Computed values

r²SCAN ΔSCF on r²SCAN+rVV10 geometries run on pristine tungsten (110) substrate, surface W atom (bonded to 10 W, and to Ti of the adsorbate; level with the adsorbate-free surface's top heavy atom; one of 2 alike) beside the adsorbed product of the step TiCl2* → TiCl* + Cl* (earlier: TiCl4 dissociates at its bond to Cl, then the fragment gives Cl to the face), surface concentration Γ = 0.88 nm⁻² (remark: its lab check passed, but had no case like this; the product may have lower forms) finished: core-level W 4f7/2 binding energy (from the Fermi level, calibrated to one measured line) = 30.89 eV, core-level W 4f7/2 binding-energy shift (relative to the substrate's own line) = -0.50 eV, initial-state part of the W 4f7/2 shift (relative to the substrate's own line) = -0.45 eV, final-state (screening) part of the W 4f7/2 shift (relative to the substrate's own line) = -0.05 eV